DFT results

## FeCo₅ [Cmmm, No. 65]
r2SCAN results
C44: 130 GPa
C55: 160 GPa
C66: 129 GPa

## BaS₂O₇ [P-1, No. 2]
r²SCAN shifted to the HSE06 gap results
direct-transition absorption onset at α = 1 × 10⁴ cm⁻¹: 8.15 eV
calculated blueshift of the absorption onset from the bandgap: 1.12 eV
direct-transition absorption onset at α = 10 × 10⁴ cm⁻¹: 8.59 eV
direct absorption coefficient at 589 nm: 0.00 per μm
ideal PCE at 0.5 μm absorber thickness (direct transitions only): 0.0 %

## Ag5ZnGa8 [I-4]
r2SCAN results
orbital-resolved DOS at EF for Ag 4d (eV⁻¹ per Ag atom): 0.062
orbital-resolved DOS at EF for Zn 3d (eV⁻¹ per Zn atom): 0.015
orbital-resolved DOS at EF for Ga 4s (eV⁻¹ per Ga atom): 0.11
orbital-resolved DOS at EF for Ga 4p (eV⁻¹ per Ga atom): 0.38

## LaCo₂As₂ [P4/nmm, No. 129]
r2SCAN results
unscreened intraband plasma energy: 3.64 eV
minimum unscreened ħω_p over polarizations: 2.16 eV
lowest plasmon energy ħω_pl: 16.35 eV
solar energy absorption of an opaque layer: 50 %
T_vis of a 10 nm film: 35 %
hyperbolic bandwidth: 0.00 eV

## MgRh₂B₂ [Fddd, No. 70]
r2SCAN results
occupation n_4d per Rh atom: 8.3
occupied Rh 4d band centre relative to EF: -3.75 eV
occupation n_2p per B atom: 2.4
occupied B 2p band centre relative to EF: -4.09 eV

## ScIrCuSi₂ [I-4m2, No. 119]
r2SCAN results
shear modulus: 54.9 GPa
tensile modulus: 148 GPa
ν: 0.35
ρ_calc: 7.84 g/cc
hydrostatic bulk modulus: 156 GPa
universal anisotropy index (5G_V/GR + KV/KR − 6): 0.37

## PbCoHBP₂O₉ [P-1, No. 2]
r²SCAN+U results
nearest-neighbour H–O distance: 0.96 Å
nearest-neighbour B–O distance: 1.46 Å
nearest-neighbour P–O distance: 1.52 Å
nearest-neighbour Co–O distance: 2.04 Å
nearest-neighbour Pb–O distance: 2.47 Å

## Sc₆PSe₅ [C2/m, No. 12]
r2SCAN results
main component Vzz of the EFG tensor at P: -0.08 ×10²¹ V/m²
electric field gradient asymmetry η at the phosphorus nucleus: 0.77

## Y3Au5 [P-62m]
r2SCAN results
D(EF): 0.48 per eV per atom

## TaNiSe₅ [Cmcm, No. 63]
r²SCAN+rVV10 results
density of states at the Fermi level with spin-orbit coupling: 0.22 per eV per atom

## Ca3Cu2Au9 [Immm]
r2SCAN results
mean Bader effective charge QB of Ca: 1.49 e
mean Bader effective charge QB of Cu: 0.23 e
mean Bader effective charge QB of Au: -0.55 e

## K₈Li₃Cr₄O₁₆ [P1, No. 1]
r²SCAN+U results
mean Bader effective charge QB of K: 0.86 e
mean Bader effective charge QB of Li: 0.89 e
mean Bader effective charge QB of Cr: 2.08 e
mean Bader effective charge QB of O: -1.12 e

## VRuRhIr [Pmmm]
r2SCAN results
unscreened intraband plasma energy: 6.20 eV
minimum unscreened ħω_p over polarizations: 5.82 eV
lowest plasmon energy ħω_pl: 12.33 eV
plasmonic figure of merit −ε′/ε″ at 633 nm: 0.02
solar energy absorption of an opaque layer: 28 %
T_vis of a 10 nm film: 6 %

## TaPd₆Ga [P4/mmm, No. 123]
r2SCAN results
λ at the reflectance dip: 580 nm
reflectance R(λ_dip): 59 %

## Fe₂Zn [Cmcm, No. 63]
r2SCAN results
occupation n_3d per Fe atom: 6.9
occupied Fe 3d band centre relative to EF: -2.26 eV
occupation n_3d per Zn atom: 9.9
occupied Zn 3d band centre relative to EF: -7.43 eV

## Ca2CoF7 [Pnma]
HSE06 results
calculated smallest direct band-gap energy Eg,dir: 4.38 eV